Calculated properties

## MoSSe homobilayer with atomic sequence S-Mo-Se-Se-Mo-S from the bottom, on the sliding pathway from AbA BcB to AbA CaC, under -2% biaxial strain, stacking listed bottom to top, anions in uppercase
LDA results
remark: not checked against measurements
2D elastic constant C11 of one layer: 157.3 N/m
2D elastic constant C12 of one layer: 32.6 N/m